{"formula": "ordered Mg0.125Zn0.875Se", "sg": "F-43m, #216", "case": "F on the Se site, ordered alloy, 16e site, 3 Zn + 1 Mg neighbours at a mean 2.47 Å", "xc": "r²SCAN", "distance between F and its nearest neighbor Mg in the +1 charge state [angstrom]": 1.89, "displacement of F from the lattice site in charge state +1 [angstrom]": 0.65, "distance between F and its nearest neighbor Mg in the -1 charge state [angstrom]": 1.86, "displacement of F from the lattice site in charge state -1 [angstrom]": 1.32}